Calculated properties

With binary-encounter-Bethe (BEB) theory on G0W0 levels//ωB97X-D3(BJ), we obtain for gaseous TiCl4(thf) (name: tetrachloro(tetrahydrofuran)titanium) (remark: not checked against measurements) an ionization rate constant Kiz for Maxwellian electrons at Te = 2 eV of 5.4e-16 m³/s, an ionization rate constant Kiz for Maxwellian electrons at Te = 3 eV of 5.2e-15 m³/s, an ionization rate constant Kiz for Maxwellian electrons at Te = 5 eV of 3.7e-14 m³/s and an ionization rate constant Kiz for Maxwellian electrons at Te = 10 eV of 2e-13 m³/s.
With HISS, we obtain for N on C's site next to O on C's site in 4H-SiC [P63mc] (on the hexagonal site of C and the quasi-cubic site of C, net spin 0 μB at charge +1 and 1 μB at charge 0, in a metastable form at charge +1) (remark: one charge is never the lowest (negative U); such values missed their lab check) a Franck–Condon shift dFC in charge state +1, from the geometry of charge state 0 of 1.13 eV.